Q: What does PBE0-D3(BJ)//ωB97X-D3(BJ) give for gaseous HO2 (name: hydroperoxyl radical) (remark: this method's mean absolute error is over its lab check's limit)?
A: The electron affinity (adiabatic) is 0.72 eV.

Q: What does HSE06 give for F-decorated O vacancy near the interface of amorphous SiO₂ on amorphous InGaZnO₄ (interface model 2) (1.7 Å into the amorphous SiO2 from interface 1) (remark: one site in one model; a nearby site is lower; a lower state of another sort isn't counted; not checked against measurements)?
A: The Eb (positive if bound) vs. interstitial F 5.4 Å into amorphous SiO₂, EF at the conduction band minimum of amorphous InGaZnO₄ is 3.77 eV.